Relaxed structures from a DFT study of Sn on In's site at the In core of the 30° Shockley partial in InP (F-43m)

They can include metastable forms and reference structures, such as a clean host or a free molecule. Learned potentials proposed many of the starting structures, and made any amorphous part.

The defect in the dipole's cell (In287P288Sn, charge +2, net moment 1 μB), relaxed in r2SCAN:
576
Lattice="22.3452 -20.4671 0.9988 21.172 20.4671 -0.9253 0 0 16.707" pbc="T T T"
P 13.006 9.787 -0.404
In 27.54 7.228 -0.25
P 27.513 9.779 -0.253
In 15.434 10.628 -0.278
In 29.907 10.646 -0.338
P 15.465 13.195 -0.257
P 17.894 6.389 -0.225
P 25.14 6.376 -0.191
In 20.311 7.227 -0.189
P 20.284 9.783 -0.206
In 22.697 10.629 -0.2
P 22.699 13.185 -0.162
In 17.893 14.038 -0.175
In 25.105 14.036 -0.196
In 25.207 3.825 -0.13
P 17.963 16.6 -0.083
P 25.129 16.59 -0.113
In 20.391 17.468 -0.059
In 15.859 0.442 0.037
In 22.94 0.415 0.03
P 13.522 -0.48 0.142
In 20.703 -2.983 0.174
In 28.001 -2.989 0.244
In 13.549 -3.034 0.296
P 30.529 -7.232 0.395
P 32.976 -3.748 0.38
In 11.177 -6.564 0.486
In 32.947 -6.342 0.488
P 11.227 -4.05 0.497
P 8.738 -7.283 0.623
In 6.347 -3.007 0.741
In 35.419 -2.969 0.841
P 6.39 -0.445 0.875
In 4.058 0.468 0.995
P 42.947 -0.439 1.095
In 40.558 0.429 1.158
P 4.407 3.002 1.247
P 35.655 -0.422 1.277
In 6.86 3.83 1.308
P 6.921 6.387 1.423
In 35.965 3.928 1.52
P 9.974 -0.638 1.634
P 35.979 6.463 1.56
In 9.36 7.199 1.62
P 11.892 2.92 1.72
P 33.553 3.152 1.73
In 31.146 7.287 1.7
P 31.135 9.828 1.729
In 11.794 10.659 1.666
In 14.302 3.824 1.846
P 14.244 6.382 1.765
P 28.762 6.395 1.831
P 16.652 9.788 1.822
In 26.309 10.63 1.842
In 28.803 3.844 1.895
P 21.523 6.377 1.907
In 16.667 7.228 1.852
In 23.931 7.226 1.898
P 23.903 9.781 1.885
In 19.073 10.631 1.881
P 19.091 13.191 1.917
P 26.305 13.184 1.877
In 21.507 14.043 1.935
P 19.182 2.976 1.956
P 26.421 2.969 1.961
In 21.592 3.824 1.972
P 21.565 16.602 2.027
In 23.978 17.468 2.001
P 31.314 -0.453 2.06
P 24.186 -0.442 2.112
In 12.243 0.409 2.146
In 19.347 0.428 2.138
In 26.58 0.418 2.075
In 21.945 -16.615 2.248
P 16.948 -0.426 2.188
In 33.551 0.675 2.165
P 19.532 -17.481 2.294
P 22.008 -14.059 2.335
In 24.426 -13.209 2.342
In 21.999 -6.39 2.342
P 21.932 -3.835 2.266
In 17.103 -2.978 2.302
In 24.343 -2.994 2.275
In 17.217 -13.175 2.398
P 24.447 -10.65 2.374
P 17.207 -10.627 2.428
In 19.618 -9.785 2.377
In 26.868 -9.81 2.42
P 19.587 -7.232 2.36
P 26.859 -7.247 2.39
In 14.754 -6.4 2.449
P 14.71 -3.845 2.41
P 29.24 -3.839 2.366
In 31.662 -2.988 2.419
In 29.28 -6.405 2.465
In 9.963 -3.102 2.48
P 31.726 -10.69 2.564
In 12.376 -9.812 2.567
P 12.358 -7.266 2.61
P 34.164 -7.227 2.602
In 7.533 -6.436 2.719
In 36.6 -6.417 2.825
P 7.56 -3.885 2.779
In 7.823 0.428 2.805
P 36.661 -3.85 2.913
In 39.11 -3.017 3.013
P 2.965 -0.439 3.101
P 39.365 -0.463 3.235
In 0.577 0.436 3.159
In 37.005 0.414 3.333
P 8.134 2.927 3.38
P 37.116 2.981 3.568
In 10.593 3.721 3.748
P 10.584 6.306 3.73
In 34.779 7.287 3.667
In 32.339 4.01 3.816
P 32.348 6.525 3.799
In 13.001 7.207 3.836
P 13.006 9.783 3.774
In 29.927 10.656 3.832
In 27.549 7.245 3.922
P 27.525 9.796 3.921
In 15.431 10.63 3.903
P 15.456 13.198 3.927
P 15.526 2.97 3.972
P 30.015 2.985 3.976
In 17.951 3.818 4.029
In 25.209 3.827 4.043
P 17.887 6.376 3.953
P 25.151 6.38 3.982
In 20.305 7.223 3.989
P 20.286 9.781 3.97
In 22.699 10.634 3.977
P 22.715 13.193 4.013
In 17.883 14.035 4.008
In 25.124 14.052 3.98
In 30.089 0.423 4.138
P 22.814 2.97 4.067
P 17.944 16.596 4.108
P 25.19 16.613 4.061
In 20.368 17.461 4.124
P 27.73 -0.459 4.206
P 20.587 -0.436 4.21
In 15.661 0.426 4.239
In 22.979 0.42 4.192
P 23.129 -17.475 4.336
In 25.553 -16.614 4.342
In 20.721 -2.988 4.349
In 18.346 -16.611 4.395
P 25.628 -14.057 4.436
In 20.808 -13.201 4.43
P 23.209 -7.242 4.439
P 18.32 -3.838 4.383
P 25.565 -3.848 4.383
In 27.98 -3.005 4.427
P 13.222 -0.435 4.371
P 18.396 -14.055 4.473
In 28.054 -13.215 4.503
P 28.089 -10.652 4.52
P 20.816 -10.644 4.464
In 16.006 -9.789 4.527
In 23.231 -9.799 4.459
P 15.977 -7.242 4.521
In 18.381 -6.39 4.451
In 25.627 -6.406 4.467
In 13.476 -2.985 4.477
P 13.604 -10.645 4.624
In 30.516 -9.811 4.633
P 30.528 -7.233 4.573
P 32.984 -3.757 4.558
In 11.114 -6.356 4.673
In 32.949 -6.35 4.666
P 11.058 -3.767 4.69
P 8.735 -7.26 4.797
In 6.434 -3 4.909
In 35.442 -3.004 5.002
P 6.732 -0.44 4.999
In 4.287 0.426 5.137
P 42.873 -0.446 5.291
In 33.544 0.671 5.323
P 35.782 -0.467 5.417
In 40.492 0.433 5.369
P 4.444 2.98 5.413
In 6.884 3.812 5.465
P 6.932 6.375 5.586
In 35.97 3.919 5.667
P 35.98 6.456 5.74
In 9.364 7.198 5.789
In 11.795 10.659 5.843
P 11.841 2.886 5.928
P 33.564 3.133 5.858
P 14.23 6.358 5.947
In 31.134 7.306 5.908
P 31.131 9.843 5.916
In 14.273 3.793 6.035
In 28.79 3.851 6.047
P 28.754 6.401 6.008
In 16.656 7.215 6.029
P 16.649 9.778 5.998
In 26.308 10.624 6.019
P 19.19 2.976 6.13
P 26.41 2.969 6.139
In 21.598 3.822 6.148
P 21.526 6.376 6.081
In 23.934 7.223 6.07
P 23.903 9.777 6.061
In 19.071 10.623 6.056
P 19.095 13.184 6.09
P 26.299 13.176 6.059
In 21.511 14.041 6.107
P 31.425 -0.412 6.2
P 21.573 16.601 6.192
In 23.985 17.476 6.158
P 16.971 -0.435 6.284
P 24.15 -0.448 6.308
In 19.364 0.426 6.271
In 26.531 0.418 6.282
In 21.931 -16.613 6.43
P 19.516 -17.479 6.476
P 22.002 -14.057 6.514
In 24.418 -13.201 6.521
P 19.582 -7.234 6.545
In 21.994 -6.394 6.524
P 14.711 -3.854 6.537
P 21.925 -3.84 6.453
P 29.251 -3.827 6.539
In 17.103 -2.986 6.458
In 24.334 -2.999 6.457
In 17.216 -13.177 6.574
P 17.205 -10.629 6.612
P 24.445 -10.643 6.551
In 19.616 -9.788 6.558
In 26.868 -9.805 6.6
P 26.863 -7.242 6.566
In 14.76 -6.406 6.607
In 29.285 -6.397 6.642
In 31.672 -2.954 6.583
In 12.103 0.402 6.567
P 31.728 -10.692 6.739
In 12.376 -9.815 6.704
P 12.361 -7.271 6.7
P 34.162 -7.229 6.782
In 7.528 -6.452 6.907
In 9.927 -3.101 6.919
In 36.593 -6.409 7.011
P 7.529 -3.906 6.999
P 36.641 -3.839 7.114
In 39.086 -3.002 7.199
P 2.997 -0.429 7.191
In 7.679 0.444 7.232
In 0.603 0.436 7.278
P 39.266 -0.441 7.443
In 36.885 0.473 7.574
P 8.09 2.963 7.582
P 9.931 -0.629 7.744
P 37.093 3.016 7.753
In 34.766 7.296 7.841
In 10.561 3.741 7.944
P 10.575 6.32 7.91
In 32.34 3.916 7.967
P 32.358 6.459 7.966
In 12.997 7.21 8.013
P 13.007 9.785 7.951
In 29.907 10.646 8.017
P 15.556 2.975 8.145
P 29.988 3.004 8.139
P 17.895 6.388 8.128
In 27.54 7.229 8.105
P 20.285 9.782 8.148
P 27.513 9.78 8.101
In 15.433 10.629 8.078
P 15.465 13.196 8.1
In 30.146 0.464 8.241
P 22.808 2.966 8.25
In 17.968 3.836 8.201
In 25.207 3.823 8.226
P 25.141 6.375 8.163
In 20.313 7.226 8.165
In 22.698 10.628 8.153
P 22.7 13.184 8.191
In 17.892 14.038 8.178
In 25.106 14.035 8.157
P 25.13 16.589 8.24
P 17.962 16.6 8.269
In 20.39 17.468 8.294
P 20.536 -0.433 8.398
P 27.776 -0.446 8.356
In 15.861 0.442 8.391
In 22.937 0.414 8.383
P 23.138 -17.477 8.502
In 25.564 -16.616 8.501
In 20.702 -2.984 8.528
P 13.523 -0.479 8.496
In 18.338 -16.61 8.577
P 25.631 -14.06 8.601
In 20.805 -13.202 8.61
P 20.819 -10.646 8.641
In 23.233 -9.8 8.638
P 23.214 -7.242 8.616
In 18.365 -6.386 8.631
In 25.63 -6.403 8.642
P 18.296 -3.831 8.562
P 25.571 -3.844 8.558
In 13.55 -3.033 8.65
In 27.985 -2.994 8.596
P 18.393 -14.055 8.652
In 28.061 -13.228 8.67
P 28.09 -10.662 8.694
In 15.989 -9.786 8.705
P 15.956 -7.233 8.702
P 30.525 -7.238 8.75
P 32.969 -3.757 8.731
P 13.576 -10.622 8.801
In 30.516 -9.816 8.808
In 11.178 -6.564 8.841
In 32.944 -6.347 8.842
P 11.228 -4.05 8.851
P 8.739 -7.283 8.977
In 6.348 -3.009 9.094
In 35.407 -2.959 9.196
P 6.391 -0.446 9.228
In 4.058 0.467 9.348
P 42.934 -0.438 9.448
In 40.54 0.427 9.509
P 35.617 -0.41 9.632
P 4.407 3.001 9.601
In 6.861 3.83 9.662
P 6.921 6.387 9.777
In 35.945 3.912 9.865
P 35.974 6.451 9.911
P 9.975 -0.638 9.987
In 9.36 7.199 9.974
In 11.795 10.66 10.02
P 11.892 2.92 10.074
P 33.53 3.151 10.059
P 14.244 6.382 10.12
In 31.142 7.292 10.062
P 31.134 9.832 10.088
In 14.302 3.824 10.2
In 28.806 3.841 10.25
P 28.761 6.393 10.187
In 16.668 7.228 10.206
P 16.653 9.788 10.176
P 23.904 9.78 10.239
In 19.074 10.631 10.234
In 26.309 10.63 10.197
P 26.306 13.183 10.232
P 19.184 2.976 10.311
P 26.422 2.968 10.318
In 21.594 3.822 10.328
P 21.524 6.376 10.261
In 23.932 7.225 10.252
P 19.092 13.191 10.27
In 21.508 14.043 10.288
P 31.255 -0.466 10.358
In 26.564 0.417 10.436
P 21.565 16.602 10.379
In 23.978 17.468 10.353
P 16.95 -0.426 10.542
P 24.173 -0.445 10.472
In 12.244 0.409 10.499
In 19.349 0.427 10.494
In 33.482 0.671 10.516
P 19.526 -17.484 10.645
In 21.94 -16.618 10.601
P 21.928 -3.838 10.621
In 24.338 -2.996 10.63
P 22.005 -14.062 10.689
In 17.21 -13.18 10.749
In 24.423 -13.212 10.696
P 24.444 -10.653 10.728
In 19.615 -9.789 10.73
P 26.854 -7.252 10.743
P 19.584 -7.235 10.714
In 21.996 -6.393 10.696
P 29.225 -3.847 10.716
In 17.103 -2.978 10.656
P 17.204 -10.632 10.781
In 26.865 -9.814 10.774
In 14.754 -6.4 10.803
In 29.274 -6.411 10.817
P 14.71 -3.845 10.765
In 9.963 -3.102 10.833
In 31.641 -2.983 10.753
P 31.727 -10.69 10.919
In 12.376 -9.811 10.922
P 12.358 -7.266 10.965
P 34.165 -7.226 10.955
In 7.534 -6.436 11.074
P 7.56 -3.886 11.133
In 36.598 -6.409 11.179
In 7.823 0.428 11.158
P 36.658 -3.839 11.267
In 39.111 -3.018 11.365
P 2.962 -0.439 11.453
In 0.575 0.436 11.508
P 39.354 -0.464 11.593
In 36.986 0.395 11.694
P 8.135 2.927 11.733
P 37.108 2.968 11.913
In 34.78 7.284 12.016
In 10.593 3.722 12.101
P 10.584 6.307 12.084
P 13.006 9.784 12.128
In 32.355 4.007 12.164
P 32.351 6.522 12.157
In 13.001 7.208 12.19
In 29.926 10.657 12.19
P 15.526 2.97 12.326
P 30.028 2.978 12.326
P 17.887 6.375 12.306
P 25.152 6.38 12.338
In 20.305 7.223 12.342
In 27.55 7.243 12.278
P 20.286 9.781 12.323
P 27.525 9.795 12.277
In 15.431 10.631 12.255
In 22.699 10.634 12.33
P 15.457 13.199 12.277
In 25.124 14.052 12.333
P 22.816 2.97 12.424
In 17.951 3.818 12.383
In 25.212 3.826 12.4
P 22.715 13.193 12.366
In 17.885 14.035 12.361
P 25.189 16.614 12.414
In 30.09 0.41 12.465
P 17.946 16.596 12.46
In 20.37 17.461 12.476
P 27.728 -0.459 12.564
P 20.589 -0.436 12.569
In 15.661 0.426 12.593
In 22.981 0.42 12.556
P 23.128 -17.475 12.687
In 18.338 -16.616 12.745
In 25.552 -16.613 12.694
P 18.32 -3.838 12.737
P 25.564 -3.849 12.738
In 20.721 -2.988 12.705
P 13.222 -0.435 12.725
P 18.391 -14.059 12.825
P 25.628 -14.057 12.789
In 20.804 -13.203 12.783
P 20.814 -10.646 12.817
In 23.23 -9.8 12.813
P 23.209 -7.243 12.793
In 18.381 -6.391 12.806
In 25.627 -6.407 12.82
In 13.476 -2.985 12.831
In 27.978 -3.005 12.779
In 28.054 -13.213 12.857
P 28.09 -10.65 12.874
In 16.006 -9.791 12.88
P 15.977 -7.243 12.874
P 30.531 -7.229 12.925
P 32.985 -3.745 12.895
P 13.605 -10.648 12.977
In 30.517 -9.807 12.987
In 11.114 -6.356 13.027
In 32.951 -6.341 13.015
P 11.058 -3.767 13.044
P 8.735 -7.259 13.153
In 6.434 -2.999 13.262
In 35.44 -2.993 13.359
P 6.731 -0.44 13.351
Sn 33.565 0.676 13.413
In 4.287 0.427 13.488
P 42.875 -0.445 13.643
In 40.496 0.436 13.719
P 35.785 -0.447 13.833
P 4.444 2.981 13.766
In 6.884 3.814 13.818
P 6.933 6.377 13.94
In 35.986 3.909 14.017
P 35.977 6.446 14.092
In 9.364 7.2 14.142
P 33.581 3.089 14.212
In 11.795 10.664 14.196
P 11.841 2.886 14.281
P 14.23 6.358 14.301
In 31.137 7.3 14.265
P 16.649 9.778 14.35
P 31.132 9.837 14.272
In 14.273 3.793 14.389
In 28.802 3.845 14.395
P 21.525 6.377 14.435
P 28.758 6.396 14.363
In 16.656 7.215 14.381
In 23.933 7.224 14.424
P 23.902 9.778 14.415
In 19.071 10.624 14.409
In 26.307 10.625 14.372
P 19.095 13.184 14.443
P 26.298 13.177 14.413
P 31.496 -0.374 14.531
P 19.189 2.976 14.484
P 26.42 2.97 14.495
In 21.597 3.823 14.502
In 21.511 14.042 14.46
P 21.573 16.601 14.545
In 23.985 17.477 14.511
P 16.97 -0.436 14.638
In 19.363 0.427 14.627
In 26.553 0.42 14.648
P 24.166 -0.445 14.67
P 19.516 -17.476 14.826
In 21.932 -16.61 14.781
P 21.928 -3.838 14.808
In 17.102 -2.986 14.812
In 24.339 -2.996 14.813
P 22.003 -14.054 14.866
In 17.215 -13.182 14.927
In 24.42 -13.197 14.874
P 24.449 -10.639 14.904
In 19.615 -9.789 14.912
P 19.583 -7.235 14.899
P 26.872 -7.233 14.919
In 21.995 -6.393 14.878
P 14.711 -3.855 14.891
P 29.27 -3.807 14.889
In 31.697 -2.936 14.929
In 12.102 0.402 14.92
P 17.204 -10.633 14.965
In 26.873 -9.797 14.953
In 14.76 -6.407 14.961
In 29.295 -6.382 14.993
P 31.729 -10.689 15.092
In 12.376 -9.817 15.057
P 12.361 -7.272 15.054
P 34.162 -7.222 15.133
In 7.527 -6.45 15.261
In 9.926 -3.101 15.273
In 36.596 -6.408 15.361
P 7.528 -3.905 15.353
P 36.647 -3.837 15.462
P 2.999 -0.428 15.544
In 39.094 -2.999 15.553
In 0.607 0.437 15.629
In 7.678 0.445 15.585
P 39.287 -0.44 15.8
P 8.089 2.964 15.935
In 36.92 0.49 15.952
P 9.93 -0.628 16.097
P 37.106 3.03 16.113
In 34.77 7.296 16.193
In 10.56 3.741 16.298
In 32.36 3.891 16.331
P 10.575 6.321 16.263
P 32.37 6.438 16.316
In 12.996 7.211 16.366
P 15.555 2.975 16.498
P 30.001 3.007 16.497
In 30.217 0.476 16.614
P 22.809 2.967 16.602
In 17.966 3.837 16.554
P 27.833 -0.437 16.715
P 20.538 -0.432 16.751
P 23.139 -17.475 16.853
In 18.351 -16.603 16.933
In 25.564 -16.615 16.853
P 18.297 -3.831 16.916
P 25.585 -3.836 16.912
P 25.633 -14.058 16.954
P 18.398 -14.049 17.006
In 20.81 -13.197 16.963
In 28.062 -13.225 17.023
P 28.092 -10.658 17.047
P 20.822 -10.641 16.995
In 23.237 -9.795 16.992
P 23.22 -7.237 16.969
In 18.366 -6.386 16.984
In 25.638 -6.396 16.995
In 15.99 -9.787 17.058
P 15.957 -7.234 17.055
P 13.577 -10.623 17.153
In 30.517 -9.811 17.161
